First-principles data

We ran PET-OMat-S (machine-learned potential) on Fe2CoNi (P4/mmm) ((001)-plane biaxial strain: -0.75%) and found that its E_strain is 0.763 meV per atom and its direction-averaged in-plane stress σ_ip (positive for tension) is -1.361 GPa.
We ran PET-OMat-S (machine-learned potential) on K5AgSe3 (P-62m) ((0001)-plane biaxial strain: +0.75%) and found that its E_strain is 0.642 meV per atom and its direction-averaged in-plane stress σ_ip (positive for tension) is 0.347 GPa.
We ran BKS (force field) on SiO2 (C2) (+1.5% biaxial strain in the (001) plane, other dimensions held) and found that its E_strain is 4.485 meV per atom and its direction-averaged in-plane stress σ_ip (positive for tension) is 2.675 GPa.
When 2H-gold (+1.6% biaxial strain in (11-20), no Poisson relaxation) is calculated with EAM (force field), the E_strain is 9.724 meV per atom and the direction-averaged in-plane stress σ_ip (positive for tension) is 5.527 GPa.
We ran MS2 on a sheet of WSSe (-0.75% biaxial strain in its plane) and found that its E_strain is 1.929 meV per atom and its mean in-plane stress (σ_xx + σ_yy)/2 (negative in compression) is -1.322 N/m.
We ran PET-OMAD-S (machine-learned potential) on Ti2GaAl (Pmmm) ((001)-plane biaxial strain: -2%) and found that its E_strain is 7.406 meV per atom and its direction-averaged in-plane stress σ_ip (positive for tension) is -3.832 GPa.
We ran PBE on Li2F (P-3m1) (-0.8% strain applied along the [11-20] axis) and found that its E_strain is 0.156 meV per atom and its axial stress under uniaxial loading (tensile positive) is -0.540 GPa.
We ran PBEsol on Sc2InN3 (P-3m1) (-1% strain applied along the [0001] axis) and found that its E_strain is 1.263 meV per atom and its axial stress under uniaxial loading (tensile positive) is -3.439 GPa.
When Y3CdAlS7 (P63) ((0001)-plane biaxial strain: +1.5%) is calculated with PBE (remark: doubtful: it includes the strain energy of another functional's geometry), the E_strain is -3.149 meV per atom.
We ran MACE-MPA-0 (machine-learned potential) on CaIn2Si2 (P4mm) ((001)-plane biaxial strain: +3%) and found that its E_strain is 4.858 meV per atom and its direction-averaged in-plane stress σ_ip (positive for tension) is 0.871 GPa.
When PbSn4Se5 (I4/mmm) ((001)-plane biaxial strain: -1.6%) is calculated with PET-MAD-S 1.6 (machine-learned potential), the E_strain is 6.078 meV per atom and the direction-averaged in-plane stress σ_ip (positive for tension) is -2.288 GPa.
When magnesium silicon arsenide (R-3m) ((0001)-plane biaxial strain: +2%) is calculated with MACE-MPA-0 (machine-learned potential), the E_strain is 6.108 meV per atom and the direction-averaged in-plane stress σ_ip (positive for tension) is 2.486 GPa.
When xenotime-type scandium(III) phosphate ((001)-plane biaxial strain: +2%) is calculated with MACE-MPA-0 (machine-learned potential), the E_strain is 4.770 meV per atom and the direction-averaged in-plane stress σ_ip (positive for tension) is 3.336 GPa.
We ran PBE on β-TaNO (P21/c) (-1.2% uniaxial strain along [001]) and found that its E_strain is 2.006 meV per atom and its axial stress under uniaxial loading (tensile positive) is -4.883 GPa.
We ran PBEsol on Sr2TiRuO6 (P4/mmm) ((100)-plane biaxial strain: -1.2%) (remark: doubtful) and found that its E_strain is 4.154 meV per atom and its direction-averaged in-plane stress σ_ip (positive for tension) is -4.501 GPa.
When Al2O3 (R-3) (+3% shear strain between [1-100] and [0001]) is calculated with RPBE, the E_strain is 2.376 meV per atom and the shear stress is 2.609 GPa.
We ran PET-MAD-S 1.6 (machine-learned potential) on Ni2AsBi (P-6m2) (-1.5% biaxial strain in the (0001) plane) and found that its E_strain is 2.915 meV per atom and its direction-averaged in-plane stress σ_ip (positive for tension) is -1.691 GPa.
When InAlAsP (Pmm2) (+2% uniaxial strain along [100], other dimensions held) is calculated with PBEsol, the E_strain is 3.684 meV per atom and the axial stress under uniaxial loading (tensile positive) is 2.371 GPa.
When In2SeS (R3m) (+2.25% biaxial strain in the (0001) plane) is calculated with PBE+D3(BJ), the E_strain is 6.426 meV per atom and the direction-averaged in-plane stress σ_ip (positive for tension) is 1.611 GPa.
We ran PET-OMat-S (machine-learned potential) on LaRu3Si2 (P6/mmm) ((10-10)-plane biaxial strain: +2%) and found that its E_strain is 12.11 meV per atom and its direction-averaged in-plane stress σ_ip (positive for tension) is 5.389 GPa.
We ran SevenNet-0 (machine-learned potential) on Fe3Co3Mg2C2 (P4mm) (-0.5% uniaxial strain along [110]) and found that its E_strain is 0.125 meV per atom and its axial stress under uniaxial loading (tensile positive) is -0.734 GPa.
When SiGe (P21/m) ((001)-plane biaxial strain: +2.4%) is calculated with PBEsol, the E_strain is 13.63 meV per atom and the direction-averaged in-plane stress σ_ip (positive for tension) is 4.133 GPa.
We ran EAM (force field) on Pt2CuAl (P4/mmm) (+1.5% strain applied along the [110] axis) (remark: doubtful: it relaxed to a cell whose proportions differ from the given one's by over 8%) and found that its E_strain is 1.684 meV per atom and its axial stress under uniaxial loading (tensile positive) is 2.537 GPa.
When TaMoCo6 (P4/mmm) ((001)-plane biaxial strain: +1.5%) is calculated with EAM (force field), the E_strain is 1.122 meV per atom and the direction-averaged in-plane stress σ_ip (positive for tension) is 0.837 GPa.
When WMoSTe2Se (Pmn21) ((010)-plane biaxial strain: +3.6%) is calculated with PBE+D3(BJ), the E_strain is 31.04 meV per atom and the direction-averaged in-plane stress σ_ip (positive for tension) is 6.274 GPa.
We ran rev-vdW-DF2 on WMoTe4 (P-6m2) ((0001)-plane biaxial strain: -2.4%) (remark: doubtful) and found that its E_strain is 14.84 meV per atom.
We ran PET-OMat-S (machine-learned potential) on cubic CuRh2O4 (-0.75% strain applied along the [110] axis) and found that its E_strain is 0.197 meV per atom and its axial stress under uniaxial loading (tensile positive) is -0.786 GPa.
We ran LDA on Sc4InN5 (Immm) ((010)-plane biaxial strain: +1.6%) and found that its E_strain is 7.619 meV per atom and its direction-averaged in-plane stress σ_ip (positive for tension) is 6.503 GPa.
We ran MACE-MPA-0 (machine-learned potential) on BaNi2PAs (P4mm) (+0.8% uniaxial strain along [110]) and found that its E_strain is 0.317 meV per atom and its axial stress under uniaxial loading (tensile positive) is 0.654 GPa.
We ran PET-OMat-S (machine-learned potential) on Ti2CuAl (Cmmm) (+3.6% strain applied along the [100] axis) and found that its E_strain is 2.265 meV per atom and its axial stress under uniaxial loading (tensile positive) is 1.424 GPa.
We ran PBEsol on Pb2HfTiO6 (Pmm2) ((001)-plane biaxial strain: +1.6%) and found that its E_strain is 4.861 meV per atom and its direction-averaged in-plane stress σ_ip (positive for tension) is 3.864 GPa.
When InVN2Cl2 (Cm) ((100)-plane biaxial strain: -1%) is calculated with PBE+D3(BJ), the E_strain is 1.587 meV per atom and the direction-averaged in-plane stress σ_ip (positive for tension) is -1.211 GPa.